Calculated properties

DFT-r2SCAN predicts that a Mg atom occupying a Bi lattice site in elpasolite Cs2AgBiBr6 (substituted fraction x = 1/4) (remark: doubtful) has a substitutional energy of -1.54 eV.
DFT-r2SCAN predicts that PbSeO4(0 0 1) [P21/c] (7.0 Å thin film) has an ionization potential of 7.80 eV.
DFT-PBEsol gives an Au atom occupying a Zn lattice site (site 2 of 5) in Ca2Zn7Ga [P-4m2] (doped with 14.3% gold) a density of electronic states g(E) within roughly 0.4 eV on either side of the Fermi level of 0.420 states/eV per atom.
DFT-r2SCAN gives ZrAg5(1 1 0) [P4/mmm] (8.3 Å thin film) a work function Φ of 3.95 eV.
N12 gives a (100) film of Y2RhSi2 (about 13 Å thick (on the ordered crystal's own axes)) a calculated energy gap of 0.00 eV.
DFT-r2SCAN predicts that a neutral Cu-on-Ti antisite in Cu4TiTe4 [I-42m] (36 atoms/cell) has a mean radial shift ⟨Δr⟩ of the defect's first neighbours (negative if inward) of -0.016 angstrom and a largest displacement magnitude among host-lattice atoms of 0.098 angstrom.
DFT-r2SCAN gives Pd6Cu6InSn2 [C2/m] an avg. distance from Sn to its 12 NNs of 2.766 angstrom and an avg. distance from In to its 12 NNs of 2.772 angstrom.
DFT-r2SCAN predicts that a neutral K vacancy defect (6-fold site) in K4CdBr6 [R-3c] (44 atoms/cell) has a mean radial shift ⟨Δr⟩ of the defect's first neighbours (negative if inward) of 0.026 angstrom and a largest displacement magnitude among host-lattice atoms of 0.103 angstrom.
DFT-HSE06 gives a (100) surface slab of CaIr2GaSi (approximately 8 Å thick, indexed in the ordered unit cell, with Eu on the outermost Ca sites) a density of electronic states g(E) within roughly 0.2 eV on either side of the Fermi level of 0.340 states/eV per atom, a spin polarization near the Fermi level of 0.13 % and a largest local spin magnetic moment μ_spin of 6.954 μB.
DFT (LDA) predicts that a neutral Sb interstitial in CoZnSb [F-43m] (24-atom cell, from the pure elements) (remark: doubtful: it includes the strain energy of another functional's geometry) has a ΔEf of 0.96 eV.
SCAN+rVV10 predicts that Heusler V3Al (remark: doubtful: the average over energy may be far from the value at the Fermi level itself, and can even change the other way) has a density of electronic states g(E) within roughly 0.4 eV on either side of the Fermi level of 1.018 states/eV per atom.
DFT-HSE06 predicts that WTiO4(1 1 0) [Pmc21] (3.6 Å thin film) (remark: doubtful: this k-mesh is coarse for a metal) has an electron affinity of 4.04 eV.
AM05 gives a Te atom occupying a Cl lattice site in Na3InCl6 [R-3] (substituted fraction x = 1/18) (remark: doubtful: it includes the strain energy of another functional's geometry) a substitutional energy of 3.02 eV.
PET-MAD-S 1.6 (machine-learned potential) predicts that Cs3H2F(1 1 0) [I4/mmm] (6.1 Å thin film) has a specific surface energy of 0.11 J/m^2.
DFT-PBEsol gives Ti2Ag(1 0 1) [I4/mmm] (8.4 Å thin film) a work function Φ of 3.53 eV.
DFT-HSE06 gives Ir5Co4 [I4/mmm] (remark: not the ground state; doubtful: the cells may be in different spin or electronic states, so their differences needn't come from the stated change) a magnetic moment of 1.27 μB/atom.
vdW-DF-cx gives Ba7Al4Ge9 [Fmm2] a density of electronic states g(E) within roughly 0.4 eV on either side of the Fermi level of 0.334 states/eV per atom.
r2SCAN+rVV10 predicts that Pb substituting for Ge in GeSb2Te4 [R3m] (1 in 4) has a calculated widest gap in the density of states around EF of 0.231 eV and a calculated electronic gap between occupied and empty levels of 0.231 eV.
DFT-r2SCAN gives Hf3Zr3FeBi2 [P-62m] an enthalpy of formation of -0.30 eV atom⁻¹.
DFT-r2SCAN gives a neutral Zn vacancy in RbTlZn2Sb2 [P-3m1] (24-atom cell) (remark: doubtful: the moment doesn't fit the electron count, so bands are partly filled on this k-mesh) a total magnetic moment per cell of 1.379 μB and a largest local spin magnetic moment μ_spin of 0.135 μB.
DFT-r2SCAN gives a neutral Rh vacancy defect in TiRh2Sn [I4/mmm] (32 atoms/cell) (remark: doubtful: the average over energy may be far from the value at the Fermi level itself, and can even change the other way) a density of electronic states g(E) within roughly 0.4 eV on either side of the Fermi level of 0.431 states/eV per atom.
DFT-HSE06 predicts that Lu2ZrO5(0 0 1) [Cmcm] (10.7 Å thin film) has an electron affinity of 1.07 eV.
r2SCAN+rVV10 predicts that InMnF3 [Ama2] (remark: not the ground state; doubtful: it relaxed to a cell whose proportions differ from the given one's by over 8%) has a harmonic average of the effective mass of holes over crystal directions of 1.234 m_e and a largest local spin magnetic moment μ_spin of 4.260 μB.
HSE03 predicts that NiAuSn2(0 0 1) [Pmmn] (9.0 Å thin film) has a calculated energy gap of 0.00 eV.